{"compound": "free-standing (100) slab of cubic (Fm-3m) HfO2 with 6 cation layers", "system": "uncovered surfaces, symmetry kept fixed", "method": "r2SCAN+rVV10", "remark": "not checked against measurements; keeps its phase only while its symmetry is held", "average surface M–O_2c bond length [Å]": 1.95, "⟨q_Bader⟩ of surface O_2c [e]": -1.20, "average surface M–O_4c bond length [Å]": 2.24, "⟨q_Bader⟩ of surface O_4c [e]": -1.39}